First-principles data

HISS run on N dangling bond (backed by two Ga and one Al) with O in place of the N near the interface of Al2O3 on Al0.25Ga0.75N(0001), 1.3 Å into the Al0.25Ga0.75N from interface 2, the N face, (000-1), of Al0.25Ga0.75N against Al2O3 (remark: one site in one model; shallow levels aren't counted) finished: defect charge q stable over the whole Al0.25Ga0.75N bandgap = 0.00 e